Simulation summary

## 4H-SiC (space group P63mc, #186), pair made of F incorporated on the C sublattice and a C-on-Si antisite defect, on a hexagonal Si lattice site and a quasi-cubic C lattice site, total spin moment 0 μB in the +1 charge state and 1 μB in the 0 charge state
hybrid DFT (HSE06) results
remark: may be a broken-symmetry spin state; other motions may carry the capture; the carrier changes its orbital on the way; one vibration describes it poorly; such barriers missed their lab check, and real ones can be far lower
nonradiative electron capture barrier in the Marcus approximation, charge state +1 before capture: 0.08 eV

## monoclinic HfO2, pair made of a H interstitial defect and Mg incorporated on the Hf sublattice, net magnetization 1 μB (q = -2), 0 μB (q = -3), metastable geometry for q = -2
hybrid DFT (HSE06) results
remark: one charge is never the lowest (negative U); the pair isn't bound at some charges; one vibration describes it poorly; from an extrapolated curve; such barriers missed their lab check, and real ones can be far lower
nonradiative electron capture barrier in the Marcus approximation, charge state -2 before capture: 0.00 eV

## diamond cubic Si (space group Fd-3m, #227), pair made of substitutional Pt and substitutional Ge, overall spin moment 1 μB when the defect charge is +1, 0 μB when it is 0
DD-r2SCAN results
remark: the spin is unsure; the pair isn't bound at some charges; the carrier changes its orbital on the way; such barriers missed their lab check, and real ones can be far lower
Marcus barrier height for hole trapping at the defect with charge 0: 0.09 eV

## A-type La2O3, C incorporated on the O sublattice, net magnetization 0 μB (q = +4), 1 μB (q = +3), metastable geometry for q = +3
hybrid DFT (HSE06) results
remark: it has rearranged away from the named sites; one charge is never the lowest (negative U); an unsure charge correction; such barriers missed their lab check, and real ones can be far lower
nonradiative electron capture barrier in the Marcus approximation, charge state +4 before capture: 0.03 eV

## sapphire (Al2O3), pair made of the O vacancy and Ge incorporated on the Al sublattice, overall spin moment 0 μB when the defect charge is -1, 1 μB when it is -2
DFT (r2SCAN) results
remark: a lower electronic state was found; other motions may carry the capture; the carrier changes its orbital on the way; one vibration describes it poorly; such barriers missed their lab check, and real ones can be far lower
Marcus barrier height for hole trapping at the defect with charge -2: 2.12 eV

## monoclinic ZrO2, interstitial O, overall spin moment 0 μB when the defect charge is 0, 1 μB when it is -1
DFT (r2SCAN) results
remark: a lower electronic state was found; one charge is never the lowest (negative U); one vibration describes it poorly; the host also self-traps holes; from an extrapolated curve; such barriers missed their lab check, and real ones can be far lower
Marcus barrier height for hole trapping at the defect with charge -1: 0.05 eV

## beta-Ga2O3 (space group C2/m), Na on Ga's site, on the Ga site with 6 O neighbours at a mean 2.00 Å, net spin 0 μB at charge 0 and 1 μB at charge -1
HISS results
remark: a lower electronic state was found; one vibration describes it poorly; from an extrapolated curve; such barriers missed their lab check, and real ones can be far lower
nonradiative electron capture barrier in the Marcus approximation, charge state 0 before capture: 0.02 eV

## C (space group Fd-3m, #227), substitutional Au, overall spin moment 2 μB when the defect charge is -1, 1 μB when it is -2
hybrid DFT (HSE06) results
remark: such barriers missed their lab check, and real ones can be far lower
nonradiative electron capture barrier in the Marcus approximation, charge state -1 before capture: 0.52 eV

## ordered Hf0.5Zr0.5O2 (space group Pc, #7), Sr incorporated on the Hf sublattice, overall spin moment 0 μB when the defect charge is 0, 1 μB when it is -1
DD-r2SCAN results
remark: a lower electronic state was found; one charge is never the lowest (negative U); the host also self-traps holes; from an extrapolated curve; such barriers missed their lab check, and real ones can be far lower
Marcus barrier height for hole trapping at the defect with charge -1: 0.24 eV

## cubic GaAs, pair made of the Ga vacancy and Si incorporated on the As sublattice, overall spin moment 0 μB when the defect charge is -2, 1 μB when it is -3
HISS results
remark: the pair isn't bound at some charges; such barriers missed their lab check, and real ones can be far lower
nonradiative electron capture barrier in the Marcus approximation, charge state -2 before capture: 0.04 eV

## β-Si3N4, pair made of P incorporated on the Si sublattice and P incorporated on the Si sublattice, net magnetization 1 μB (q = +1), 0 μB (q = 0), metastable geometry for q = +1
hybrid DFT (HSE06) results
remark: it has rearranged away from the named sites; one charge is never the lowest (negative U); such barriers missed their lab check, and real ones can be far lower
nonradiative electron capture barrier in the Marcus approximation, charge state +1 before capture: 1.29 eV
classical activation energy for hole capture at charge 0, from the CC diagram: 0.06 eV
Marcus barrier height for hole trapping at the defect with charge 0: 0.02 eV

## anatase TiO2 (space group I41/amd, #141), Al incorporated on the Ti sublattice, overall spin moment 1 μB when the defect charge is 0, 0 μB when it is -1
HISS results
remark: the same atoms are lower as another defect; the carrier changes its orbital on the way; the host also self-traps holes; such barriers missed their lab check, and real ones can be far lower
Marcus barrier height for hole trapping at the defect with charge -1: 0.01 eV

## rhombohedral LaAlO3, Mn incorporated on the Al sublattice, overall spin moment 3 μB when the defect charge is +1, 4 μB when it is 0
HISS results
remark: a lower electronic state was found; the carrier changes its orbital on the way; such barriers missed their lab check, and real ones can be far lower
nonradiative electron capture barrier in the Marcus approximation, charge state +1 before capture: 0.63 eV
classical activation energy for hole capture at charge 0, from the CC diagram: 0.36 eV
Marcus barrier height for hole trapping at the defect with charge 0: 0.26 eV

## rutile GeO2 (space group P42/mnm, #136), Pt incorporated on the Ge sublattice, overall spin moment 1 μB when the defect charge is +1, 0 μB when it is 0
DFT (r2SCAN) results
remark: from an extrapolated curve; such barriers missed their lab check, and real ones can be far lower
nonradiative electron capture barrier in the Marcus approximation, charge state +1 before capture: 1.57 eV
classical activation energy for hole capture at charge 0, from the CC diagram: 0.12 eV
Marcus barrier height for hole trapping at the defect with charge 0: 0.12 eV

## periclase (MgO), Pt incorporated on the Mg sublattice, overall spin moment 0 μB when the defect charge is +2, 1 μB when it is +1
HISS results
remark: the carrier changes its orbital on the way; such barriers missed their lab check, and real ones can be far lower
nonradiative electron capture barrier in the Marcus approximation, charge state +2 before capture: 0.92 eV
classical activation energy for hole capture at charge +1, from the CC diagram: 0.32 eV
Marcus barrier height for hole trapping at the defect with charge +1: 0.24 eV

## α-quartz SiO2, B interstitial defect, net magnetization 1 μB (q = 0), 0 μB (q = -1), metastable geometry for q = 0
HISS results
remark: one charge is never the lowest (negative U); one vibration describes it poorly; such barriers missed their lab check, and real ones can be far lower
Marcus barrier height for hole trapping at the defect with charge -1: 1.29 eV

## Ge-I, pair made of a lattice vacancy and substitutional As, overall spin moment 0 μB when the defect charge is -1, 1 μB when it is -2
DD-r2SCAN results
remark: the spin is unsure; depends on the cell's size; such barriers missed their lab check, and real ones can be far lower
nonradiative electron capture barrier in the Marcus approximation, charge state -1 before capture: 0.83 eV

## cubic Y2O3, Sb incorporated on the Y sublattice, on Y bonded to 6 O at 2.28 Å on average, magnetization 0 μB per cell at charge +2 and 1 μB per cell at charge +1
HISS results
remark: one charge is never the lowest (negative U); such barriers missed their lab check, and real ones can be far lower
nonradiative electron capture barrier in the Marcus approximation, charge state +2 before capture: 0.01 eV

## bixbyite In2O3, Hg incorporated on the In sublattice, on In bonded to 6 O at 2.19 Å on average, magnetization 1 μB per cell at charge 0 and 0 μB per cell at charge -1
HISS results
remark: the host also self-traps holes; such barriers missed their lab check, and real ones can be far lower
Marcus barrier height for hole trapping at the defect with charge -1: 0.20 eV

## hexagonal GaN, pair made of Ca incorporated on the Ga sublattice and Be incorporated on the Ga sublattice, overall spin moment 1 μB when the defect charge is +1, 0 μB when it is 0
hybrid DFT (HSE06) results
remark: from an extrapolated curve; such barriers missed their lab check, and real ones can be far lower
nonradiative electron capture barrier in the Marcus approximation, charge state +1 before capture: 0.79 eV
Marcus barrier height for hole trapping at the defect with charge 0: 0.08 eV

## w-AlN, Cr incorporated on the Al sublattice, overall spin moment 2 μB when the defect charge is +1, 3 μB when it is 0
DFT (r2SCAN) results
remark: such barriers missed their lab check, and real ones can be far lower
nonradiative electron capture barrier in the Marcus approximation, charge state +1 before capture: 1.07 eV
classical activation energy for hole capture at charge 0, from the CC diagram: 0.78 eV
Marcus barrier height for hole trapping at the defect with charge 0: 0.64 eV

## c-BN, N-on-B antisite defect, overall spin moment 1 μB when the defect charge is +1, 0 μB when it is 0
HISS results
remark: such barriers missed their lab check, and real ones can be far lower
nonradiative electron capture barrier in the Marcus approximation, charge state +1 before capture: 1.43 eV
classical activation energy for hole capture at charge 0, from the CC diagram: 1.19 eV
Marcus barrier height for hole trapping at the defect with charge 0: 1.06 eV

## ZrSiO4 (space group I41/amd), P on Si's site, net spin 0 μB at charge +1 and 1 μB at charge 0
HISS results
remark: one charge is never the lowest (negative U); the carrier changes its orbital on the way; such barriers missed their lab check, and real ones can be far lower
nonradiative electron capture barrier in the Marcus approximation, charge state +1 before capture: 0.00 eV